Computed values

Compound & Symmetry & Case & lab value & Method & Remark & Result \\
\hline
cubic SnAu & Pm$\bar{3}$m, cubic & (110) surface, thickness t = 9.9 Å & - & PBEsol & - & surface energy γ 0.5 J/m² \\
monoclinic AgCd$_{2}$GaSe$_{4}$ & Cm, monoclinic & (010) surface, thickness t = 8.4 Å & - & PBEsol & - & electron affinity 4.3 eV \\
monoclinic Mn$_{2}$Pd$_{6}$Ag & C2/m, monoclinic & (100) surface, thickness t = 8.2 Å & - & HSE06 & not the ground state & net magnetic moment μ 1.1 Bohr magnetons per atom \\
monoclinic NbSe$_{4}$ & C2/c, monoclinic & zirconium substituting for niobium (Zr$_{\mathrm{Nb}}$), substituted fraction x = 1/6 & - & r2SCAN & doubtful: the cells may differ in a second way, such as a distortion that only some of them made, so their differences needn't come from the stated change & electronic density of states near the Fermi level (within about 0.4 eV) 0.212 states/eV per atom \\
monoclinic AlB$_{6}$N$_{7}$ & C2, monoclinic & neutral hydrogen interstitial defect (H$_{\mathrm{i}}$), 56-atom supercell & - & mBEEF & - & total spin magnetic moment of the cell 1 μ_B; largest local magnetic moment (spin contribution) 0.353 μ_B \\
tetragonal SrRhGe$_{2}$Si & I4mm, tetragonal & neutral rhodium vacancy (V$_{\mathrm{Rh}}$), 45-atom supercell & - & r2SCAN+SOC & - & electronic density of states near the Fermi level (within about 0.4 eV) 0.342 states/eV per atom \\
hexagonal Hf$_{4}$AuC$_{2}$P & P$\bar{6}$m2, hexagonal & (11$\bar{2}$0) surface, thickness t = 5.0 Å & - & r2SCAN & - & ⟨d$_{NN}$⟩ 2.318 Å; film thickness (nucleus to nucleus) 3.821 Å; shortest interatomic distance d$_{min}$ 2.123 Å \\
tetragonal MgAl$_{2}$Se$_{4}$ & I$\bar{4}$, tetragonal & antimony substituting for selenium (Sb$_{\mathrm{Se}}$), substituted fraction x = 1/20 & - & DD-RSH-CAM & - & calculated highest occupied to lowest unoccupied eigenvalue gap 2.032 eV; total spin magnetic moment of the cell 1 μ_B; largest local magnetic moment (spin contribution) 0.355 μ_B \\
trigonal Zr$_{4}$CN$_{3}$ & P$\bar{3}$m1, trigonal & (10$\bar{1}$0) surface, thickness t = 13.8 Å & - & HSE12 & doubtful: it includes the strain energy of another functional's geometry & surface energy γ 2.4 J/m² \\
monoclinic Cu$_{2}$RhSe$_{4}$ & P2/m, monoclinic & - & - & PBEsol+DMFT & - & calculated E$_{g}$ 0.0 eV \\
monoclinic HfPt$_{2}$NiSi$_{4}$ & Pm, monoclinic & gold substituting for platinum (Au$_{\mathrm{Pt}}$) (9-fold site), substituted fraction x = 1/8 & - & PBEsol & - & electronic density of states near the Fermi level (within about 0.4 eV) 0.356 states/eV per atom \\
tetragonal LaVNiP$_{2}$ & I$\bar{4}$m2, tetragonal & (100) surface, thickness t = 3.8 Å & - & PBEsol & - & net magnetic moment μ 0.4 Bohr magnetons per atom \\
tetragonal Cu$_{4}$MnTe$_{4}$ & I$\bar{4}$2m, tetragonal & - & - & HSE06 & - & largest local magnetic moment (spin contribution) 4.222 μ_B \\
hexagonal Ni$_{7}$Sn & P$\bar{6}$m2, hexagonal & gold substituting for nickel (Au$_{\mathrm{Ni}}$) (site 1 of 3), substituted fraction x = 1/21 & - & HSE06 & doubtful & substitution energy E$_{sub}$ 0.0 eV \\
hexagonal Ba$_{4}$CaInAl$_{5}$ & P$\bar{6}$m2, hexagonal & neutral antisite indium on the calcium sublattice (In$_{\mathrm{Ca}}$), 44-atom supercell, referenced to the pure elements & - & r2SCAN+SOC & - & E$_{f}$ 0.5 eV \\
A15 triniobium aluminide & Pm$\bar{3}$n, cubic & rhenium substituting for niobium (Re$_{\mathrm{Nb}}$), substituted fraction x = 1/24 & - & r2SCAN & - & substitution energy E$_{sub}$ -0.3 eV \\
monoclinic In$_{2}$MnHfTiS$_{6}$ & C2, monoclinic & - & - & PBEsol+DMFT & - & maximum long-time d-shell magnetic moment in the paramagnetic phase 4.682 μ_B; highest instantaneous on-site magnetic moment of the d electrons 4.716 μ_B \\
rhombohedral Cu$_{6}$Zn & R$\bar{3}$, rhombohedral & (10$\bar{1}$1) surface, thickness t = 8.5 Å & - & r2SCAN & - & surface energy γ 1.9 J/m² \\
In2TeSe & P2/m & - & - & r2SCAN+D3(BJ) & - & CBM effective mass 0.12 m0 \\
tetragonal Sc$_{8}$SnBi$_{3}$ & I4mm, tetragonal & - & - & PBEsol & - & heat of formation -0.6 eV/atom \\
M'-lutetium tantalate & - & antimony incorporated on the lutetium sublattice, substitution level 1/4 & - & vdW-DF2 & doubtful: this method may have relaxed the cell to another structure than the given one & calculated largest energy gap near the Fermi level 2.948 eV; calculated highest occupied to lowest unoccupied eigenvalue gap 2.948 eV \\
As2S5 & C2/c & Se substituting for S (site 2 of 3), 1 in 20 & undoped As2S5 (amorphous): optical gap 2.2 eV (optical absorption edge) & HSE06+D3(BJ) & - & calculated largest energy gap near the Fermi level 2.084 eV; calculated highest occupied to lowest unoccupied eigenvalue gap 2.084 eV \\
orthorhombic Nb$_{2}$WMo$_{4}$ & Fmm2, orthorhombic & tantalum substituting for niobium (Ta$_{\mathrm{Nb}}$) (next to 2 Mo, 4 Nb and 2 W), 12.5% Ta-doped & - & r2SCAN & - & a 3.189 Å; length of lattice vector b 4.524 Å; cell parameter along the c axis 31.57 Å; ⟨d⟩ from the doped site to its 8 NNs 2.787 Å; relative change in mean atomic volume 0.077 % \\
tetragonal sodium aluminum iodide & I$\bar{4}$, tetragonal & (100) surface, thickness t = 17.8 Å & - & PBEsol+D3(BJ) & - & VBM depth below vacuum 6.5 eV \\
geikielite (MgTiO3) & R-3 & (10-11) surface, 12.5 Å film & - & HSE06 & - & VBM depth below vacuum 7.3 eV \\
orthorhombic WNi$_{2}$ & Immm, orthorhombic & (110) surface, thickness t = 10.6 Å & - & HSE06 & - & electronic density of states near the Fermi level (within about 0.2 eV) 0.447 states/eV per atom \\
orthorhombic Co$_{8}$Fe$_{5}$RuNi$_{2}$ & Fmm2, orthorhombic & - & - & HSE12s & - & net magnetic moment μ 2.2 Bohr magnetons per atom \\
ThCd2 & P6/mmm & (11-20) surface, 7.5 Å film & - & r2SCAN & - & WF 4.0 eV \\
rhombohedral ZnBi$_{2}$MnO$_{6}$ & R3, rhombohedral & - & - & TASK & - & largest local magnetic moment (spin contribution) 3.067 μ_B \\
FeIrPt6 (100) & I4/mmm, tetragonal & 7.7 Å thick layer & - & PBEsol & - & ⟨d$_{NN}$⟩ 2.632 Å; film thickness (nucleus to nucleus) 5.740 Å; shortest interatomic distance d$_{min}$ 2.592 Å \\
orthorhombic Cd$_{8}$O$_{5}$SeTe$_{2}$ & Pmm2, orthorhombic & - & - & HSE06 & - & calculated E$_{g}$ 0.0 eV \\
tetragonal Ti$_{2}$Ni$_{2}$Sn & P4$_{2}$/mnm, tetragonal & - & - & GAM & doubtful: it includes the strain energy of another functional's geometry & heat of formation -0.4 eV/atom \\